First-principles data

transition-state theory on r²SCAN+rVV10 gives the reaction [C2H3O2]* + Ta(NMe2)5 → NMe2* + [C2H3O2]Ta(NMe2)4* (Ta(NMe2)5 = pentakis(dimethylamido)tantalum) at a full inhibitor layer of acetic acid (bound by AcOH → C2H3O2* + ½ H2; 7.6 per nm²), less one molecule per cell, on clean ruthenium (0001) surface (1.57 nm² slab cell, gas phase at 10 Pa) (remark: not checked against measurements; from a constrained structure, not a true saddle; with estimated vibrations) a log10 of the forward prefactor in s⁻¹ at 250 °C, with the adsorbed state as the initial state of 9.0 and a common logarithm of the forward reaction rate coefficient (per second, from the adsorbed state) at 250 °C of -20.0.
transition-state theory on r²SCAN+rVV10 predicts that the reaction Mo(MeCp)(CO)2(NO) → O* + C8H7MoNO2* (Mo(MeCp)(CO)2(NO) = dicarbonyl(methylcyclopentadienyl)(nitrosyl)molybdenum) at a full inhibitor layer of (dimethylamino)trimethylsilane (bound by SiMe3(NMe2) → SiC5H14N* + ½ H2; 2.0 per nm²), less one molecule per cell, on clean molybdenum (110) surface (1.54 nm² slab cell, gas phase at 10 Pa) (remark: not checked against measurements; an unconfirmed saddle; with estimated vibrations) has a log10 of the forward prefactor in s⁻¹ at 250 °C, with the adsorbed state as the initial state of 13.1 and a common logarithm of the forward reaction rate coefficient (per second, from the adsorbed state) at 250 °C of 12.3.
transition-state theory on r²SCAN+rVV10 predicts that the reaction AlMe3 → AlMe2* + Me* (AlMe3 = trimethylaluminium) at a full inhibitor layer of (dimethylamino)trimethylsilane (bound by SiMe3(NMe2) + H* → SiC3H9* + C2H7N; 2.7 per nm²), less one molecule per cell, on amorphous Al2O3 with 7.2 OH/nm² (1.11 nm² slab cell, gas phase at 10 Pa) (remark: not checked against measurements; from a constrained structure, not a true saddle; one patch of a glass that a learned potential made; the slab has a lower form; with estimated vibrations) has a log10 of the forward prefactor in s⁻¹ at 250 °C, with the adsorbed state as the initial state of 12.2 and a common logarithm of the forward reaction rate coefficient (per second, from the adsorbed state) at 250 °C of -7.9.
transition-state theory on r²SCAN+rVV10 predicts that the reaction HfCl4 → HfCl4* (between the inhibitors) at a full inhibitor layer of trimethoxy(propyl)silane (bound by Si(nPr)(OMe)3 + H* → SiC5H13O2* + CH4O; 2.0 per nm²) on amorphous TiO2 with 4.1 OH/nm² (1.46 nm² slab cell, gas phase at 10 Pa) (remark: not checked against measurements; from a constrained structure, not a true saddle; one patch of a glass that a learned potential made; the top may be a constrained point on the way into the layer; with estimated vibrations) has a log10 of the forward prefactor in s⁻¹ at 250 °C, with the adsorbed state as the initial state of 13.5 and a common logarithm of the forward reaction rate coefficient (per second, from the adsorbed state) at 250 °C of 3.8.
transition-state theory on r²SCAN+rVV10 predicts that the reaction [C2H6N]* + MoCp2H2 → H* + [C2H6N]MoH(C5H5)2 (MoCp2H2 = bis(cyclopentadienyl)dihydridomolybdenum) at a full inhibitor layer of bis(dimethylamino)dimethylsilane (bound by SiMe2(NMe2)2 → SiC4H12N* + C2H6N*; 1.1 per nm²) on clean (100) surface of TiN (1.78 nm² slab cell, gas phase at 10 Pa) (remark: not checked against measurements; from a constrained structure, not a true saddle; its electronic state is in doubt; the true top may be higher; with estimated vibrations) has a log10 of the forward prefactor in s⁻¹ at 250 °C, with the adsorbed state as the initial state of 12.3 and a common logarithm of the forward reaction rate coefficient (per second, from the adsorbed state) at 250 °C of -14.2.
transition-state theory on r²SCAN+rVV10 predicts that the reaction O-[C3H9Si]* + HfCl4 → O-HfCl3* + [C3H9Si]Cl at a full inhibitor layer of (dimethylamino)trimethylsilane (bound by SiMe3(NMe2) + H* → SiC3H9* + C2H7N; 2.5 per nm²) on disordered RuO2 layer on Ru(0001), with 3.8 OH per nm² (a model of ruthenium's native oxide) (1.57 nm² cell, gas at 10 Pa) (remark: not checked against measurements; one patch of a glass that a learned potential made; with estimated vibrations) has a log10 of the forward prefactor in s⁻¹ at 250 °C, with the adsorbed state as the initial state of 10.9 and a common logarithm of the forward reaction rate coefficient (per second, from the adsorbed state) at 250 °C of -10.9.
transition-state theory on r²SCAN+rVV10 predicts that the reaction O-H* + RuO4 → O-RuO3(OH)* on methyl-functionalized amorphous SiO2 (model of SiOCH) with 2.8 Si-CH3/nm² and 1.4 OH/nm² (1.45 nm² slab cell, gas phase at 10 Pa) (remark: this method missed its lab check on sticking probabilities; a lower, reacted state exists; one patch of a glass that a learned potential made; the slab may have a lower form; with estimated vibrations) has a log10 of the forward prefactor in s⁻¹ at 250 °C, with the adsorbed state as the initial state of 11.5 and a common logarithm of the forward reaction rate coefficient (per second, from the adsorbed state) at 250 °C of -0.4.
transition-state theory on r²SCAN+rVV10 gives the reaction [C4H9S]* + Ru(EtCp)2 → EtCp* + [C4H9S]Ru(EtCp) (Ru(EtCp)2 = bis(ethylcyclopentadienyl)ruthenium) at a full inhibitor layer of butanethiol (bound by BuSH + OH* → C4H9S* + H2O; 5.7 per nm²), less one molecule per cell, on wurtzite CoO(0001) with 5.7 bridging OH per nm² (a model of cobalt's native oxide) (1.40 nm² cell, gas at 10 Pa) (remark: not checked against measurements; from a constrained structure, not a true saddle; with estimated vibrations) a log10 of the forward prefactor in s⁻¹ at 250 °C, with the adsorbed state as the initial state of 13.3 and a common logarithm of the forward reaction rate coefficient (per second, from the adsorbed state) at 250 °C of -48.4.
transition-state theory on r²SCAN+rVV10 predicts that the reaction Hf(MeCp)2Me(OMe) → C14H19HfO* + H* (by C-H scission; Hf(MeCp)2Me(OMe) = methoxo(methyl)bis(methylcyclopentadienyl)hafnium) at a full inhibitor layer of butylphosphonic acid (bound by BuPO3H2 → PC4H10O3* + ½ H2; 5.4 per nm²) on clean tungsten (110) surface (1.48 nm² slab cell, gas phase at 10 Pa) (remark: not checked against measurements; from a constrained structure, not a true saddle; the inhibitors move aside, over an unknown barrier; with estimated vibrations) has a log10 of the forward prefactor in s⁻¹ at 250 °C, with the adsorbed state as the initial state of 10.7 and a common logarithm of the forward reaction rate coefficient (per second, from the adsorbed state) at 250 °C of -62.0.
transition-state theory on r²SCAN+rVV10 gives the reaction O-H* + Hf(NMe2)4 → O-Hf(NMe2)3* + HNMe2 (Hf(NMe2)4 = tetrakis(dimethylamido)hafnium) at a full inhibitor layer of bis(dimethylamino)dimethylsilane (bound by SiMe2(NMe2)2 + H* → SiC4H12N* + C2H7N; 2.0 per nm²), less one molecule per cell, on β-Si3N4(0001) with 6.0 OH/nm² and 6.0 NH/nm² (1.50 nm² slab cell, gas phase at 10 Pa) (remark: not checked against measurements; an unconfirmed saddle; the slab has a lower form; with estimated vibrations) a log10 of the forward prefactor in s⁻¹ at 250 °C, with the adsorbed state as the initial state of 11.1, a common logarithm of the forward reaction rate coefficient (per second, from the adsorbed state) at 250 °C of 11.6, a log10 of the backward rate constant (s⁻¹) at 250 °C of 8.6 and a lg of the reactive collision probability at the surface at 250 °C of 0.0.
transition-state theory on r²SCAN+rVV10 gives the reaction O-[C3H9Si]* + Hf(NMe2)4 → O-Hf(NMe2)3* + [C3H9Si]NMe2 (Hf(NMe2)4 = tetrakis(dimethylamido)hafnium) at a full inhibitor layer of methoxytrimethylsilane (bound by SiMe3(OMe) + H* → SiC3H9* + CH4O; 2.5 per nm²) on amorphous HfO2 with 6.7 OH/nm² (1.19 nm² slab cell, gas phase at 10 Pa) (remark: not checked against measurements; an unconfirmed saddle; one patch of a glass that a learned potential made; other bonds change too; with estimated vibrations) a log10 of the forward prefactor in s⁻¹ at 250 °C, with the adsorbed state as the initial state of 7.2 and a common logarithm of the forward reaction rate coefficient (per second, from the adsorbed state) at 250 °C of -10.3.
transition-state theory on r²SCAN+rVV10 gives the reaction RuCpEt(CO)2 → Ru(C5H5)(CO)2* + Et* (RuCpEt(CO)2 = dicarbonyl(cyclopentadienyl)(ethyl)ruthenium) on Cu2O(100) with 5.6 bridging OH per nm² (a model of copper's native oxide) (1.43 nm² cell, gas at 10 Pa) (remark: this method missed its lab check on sticking probabilities; the saddle covers only part of the step; with estimated vibrations) a log10 of the forward prefactor in s⁻¹ at 250 °C, with the adsorbed state as the initial state of 12.0 and a common logarithm of the forward reaction rate coefficient (per second, from the adsorbed state) at 250 °C of 1.1.
transition-state theory on r²SCAN+rVV10 gives the reaction O-H* + Hf(NEtMe)4 → O-Hf(NEtMe)3* + HNEtMe (Hf(NEtMe)4 = tetrakis(ethylmethylamido)hafnium) on m-ZrO2(-111) hydroxylated with 4.5 bridging OH nm⁻² (1.33 nm² slab cell, gas phase at 10 Pa) (remark: this method missed its lab check on sticking probabilities; includes a rearrangement of the surface; with estimated vibrations) a log10 of the forward prefactor in s⁻¹ at 250 °C, with the adsorbed state as the initial state of 14.4 and a common logarithm of the forward reaction rate coefficient (per second, from the adsorbed state) at 250 °C of 11.1.
transition-state theory on r²SCAN+rVV10 predicts that the reaction Hf(OiPr)4 → C12H27HfO4* + H* (by C-H scission; Hf(OiPr)4 = tetraisopropoxohafnium) at a full inhibitor layer of acetylacetone (enol) (bound by Hacac → C5H7O2* + ½ H2; 2.7 per nm²) on clean copper (111) surface (1.48 nm² slab cell, gas phase at 10 Pa) (remark: not checked against measurements; an unconfirmed saddle; the inhibitors move aside, over an unknown barrier; with estimated vibrations) has a log10 of the forward prefactor in s⁻¹ at 250 °C, with the adsorbed state as the initial state of 13.1 and a common logarithm of the forward reaction rate coefficient (per second, from the adsorbed state) at 250 °C of 3.2.
transition-state theory on r²SCAN+rVV10 gives the reaction N-H* + SiCl4 → N-SiCl3* + HCl on a-Si2N2O with mixed termination (1.7 NH2 + 3.4 OH + 3.4 NH per nm²) (1.18 nm² slab cell, gas phase at 10 Pa) (remark: this method missed its lab check on sticking probabilities; its edge-sharing tetrahedra may be unusually reactive; one patch of a glass that a learned potential made; the slab has a lower form) a log10 of the forward prefactor in s⁻¹ at 250 °C, with the adsorbed state as the initial state of 10.8 and a common logarithm of the forward reaction rate coefficient (per second, from the adsorbed state) at 250 °C of 6.4.
transition-state theory on r²SCAN+rVV10 gives the reaction O-[C4H12NSi]* + HfCl4 → O-HfCl3* + [C4H12NSi]Cl at a full inhibitor layer of bis(dimethylamino)dimethylsilane (bound by SiMe2(NMe2)2 + H* → SiC4H12N* + C2H7N; 3.1 per nm²) on amorphous Ta2O5 with 4.7 OH/nm² (1.27 nm² slab cell, gas phase at 10 Pa) (remark: not checked against measurements; one patch of a glass that a learned potential made; the slab has a lower form; with estimated vibrations) a log10 of the forward prefactor in s⁻¹ at 250 °C, with the adsorbed state as the initial state of 10.8 and a common logarithm of the forward reaction rate coefficient (per second, from the adsorbed state) at 250 °C of -4.3.